Computed values

Compound; Symmetry; System; measured; Method; Remark; E_f [eV atom⁻¹]
AgAl2S4; P-42m; -; -; r²SCAN+D4; -; -0.92
Al2BN2As; P3m1; -; -; rSCAN; doubtful: it includes the strain energy of another functional's geometry; -0.77
NaHS; P4/nmm; -; NaHS (II, R-3m): formation enthalpy = -56.5 kcal/mol; r²SCAN+D4; -; -0.82
Ga4In2P3Sb3; P3m1; -; -; r²SCAN; -; -0.26
MoNb5Sn2; P-4m2; -; -; SOGGA11; -; -0.23
Ba2CoCuN2; Pmmm; -; -; PET-OMat-S (machine-learned potential); -; -0.32
GaIn6Sb7; R3; -; -; r²SCAN+rVV10; -; -0.20
S6SnTaZr; Cm; -; -; rev-vdW-DF2; -; -1.10
Pt4Ni3Sn; I4/mmm; spins ferromagnetic; -; PBEsol; -; -0.22
MgSc3S; Cmcm; -; -; PBEsol; doubtful: it includes the strain energy of another functional's geometry; -0.82
BC2Ca3Ge3La6; C2/m; -; -; r²SCAN; -; -0.41
La3Zn4Si2; P-62m; -; -; r²SCAN; -; -0.51
Hf4O4S3Te; I4mm; -; -; SevenNet-0+D3(BJ) (machine-learned potential); -; -2.51
MoS4Ta; Pmmn; -; -; mBEEF; doubtful: it includes the strain energy of another functional's geometry; -0.93
Al4CuNi2; C2/m; -; -; PBEsol; -; -0.28
Ba3O6Ru; C2/m; -; -; GAM; doubtful: it includes the strain energy of another functional's geometry; -1.72